First-principles data

ordered In₀.₆Ga₀.₄ (space group P4/mbm)
functional: DFT-r2SCAN
N(EF): 0.42 per eV per atom

RhPtSb₄ (space group P2₁/c)
functional: DFT-r2SCAN
N(EF): 0.53 per eV per atom

Mn₂Fe₄Al₂C (space group P4/mmm)
functional: DFT-r2SCAN
N(EF): 0.66 per eV per atom

ScTi₂Ni₂ (space group P4/mbm)
functional: DFT-r2SCAN
N(EF): 0.85 per eV per atom

PtZr₆Br₁₅ (space group Im-3m)
functional: r2SCAN+rVV10
N(EF): 0.49 per eV per atom

Hf₅TaFe₄ (space group P4/mmm)
functional: DFT-r2SCAN
N(EF): 0.51 per eV per atom

Y₃P₂Se (space group I4/mmm)
functional: DFT-r2SCAN
N(EF): 0.25 per eV per atom

U₂Co₃BeSi₄ (space group P-4m2)
functional: DFT-r2SCAN
N(EF): 0.59 per eV per atom

Yb₄Rh₇Sb₆ (space group Im-3m)
functional: DFT-r2SCAN
N(EF): 1.44 per eV per atom

BaAl₃Br₁₂ (space group R3c)
functional: r2SCAN+rVV10
N(EF): 0.78 per eV per atom

La₄BCl₄ (space group C2/m)
functional: r2SCAN+rVV10
N(EF): 0.43 per eV per atom

Ca4AgAu2 (space group Cm)
functional: DFT-r2SCAN
N(EF): 0.56 per eV per atom

Ti₄MoRh₃ (space group I4/mmm)
functional: DFT-r2SCAN
N(EF): 0.55 per eV per atom

In₄Bi (space group Cmce)
functional: r2SCAN+rVV10
N(EF): 0.44 per eV per atom

Ba5IrSb2 (space group Pnma)
functional: r2SCAN+rVV10
N(EF): 0.19 per eV per atom

MgNi (space group P63/mmc)
functional: DFT-r2SCAN
N(EF): 0.64 per eV per atom

Li₈Sm₇Ge₁₀ (space group Cmmm)
functional: DFT-r2SCAN
N(EF): 0.15 per eV per atom

Cu₂ZnAl (space group Pmm2)
functional: DFT-r2SCAN
N(EF): 0.22 per eV per atom

In₇Sn₂Bi₃ (space group P2/m)
functional: r2SCAN+rVV10
N(EF): 0.44 per eV per atom

Sc₆In₂BO (space group Fm-3m)
functional: DFT-r2SCAN
N(EF): 0.40 per eV per atom

LaRhAs2 (space group Cmcm)
functional: DFT-r2SCAN
N(EF): 0.33 per eV per atom

TiSbS4 (space group P2/m)
functional: r2SCAN+rVV10
N(EF): 0.39 per eV per atom

BaCu₆As₂ (space group P4/mmm)
functional: DFT-r2SCAN
N(EF): 0.33 per eV per atom

ScNiPt2 (space group P4/mmm)
functional: DFT-r2SCAN
N(EF): 0.51 per eV per atom

YMg₁₆Al₁₂ (space group I-43m)
functional: DFT-r2SCAN
N(EF): 0.39 per eV per atom

La₆CoIr₂Pd (space group R3)
functional: DFT-r2SCAN
N(EF): 0.68 per eV per atom

Hf6FeAs2 (space group P-62m)
functional: DFT-r2SCAN
N(EF): 0.57 per eV per atom

Y₂Rh₃Ge (space group R-3m)
functional: DFT-r2SCAN
N(EF): 0.53 per eV per atom

TlNiAtO6 (space group P312)
functional: r2SCAN+U
N(EF): 0.12 per eV per atom

CaPd4Ag2 (space group I4/mmm)
functional: DFT-r2SCAN
N(EF): 0.30 per eV per atom

La6Pd5Pt (space group Immm)
functional: DFT-r2SCAN
N(EF): 0.78 per eV per atom

ordered Hf₂.₅Ti₂.₅Ge₃ (space group Amm2)
functional: DFT-r2SCAN
N(EF): 0.46 per eV per atom